Calculated properties

PET-OMat-S (machine-learned potential) run on Li₄Al₂GaBSe₈ (C2, monoclinic) finished: shear modulus (Hill average) = 19.13 GPa, Young's modulus (Hill average) = 49.26 GPa, highest zone-centre vibration of the computed cell = 533.5 cm⁻¹, energy of mixing from Li2AlBSe4 and Li2AlGaSe4 in the I-4 structure = 9.626 meV/atom, Poisson's ratio (Hill average) = 0.288, longitudinal speed of sound in a polycrystal = 4.175 km/s
DFT (PBEsol) run on Mg₇In₂Ga₂ (C2/m, monoclinic), thallium substituting for indium (Tl_In), sublattice concentration 1/6 finished: substitution energy = 0.08 eV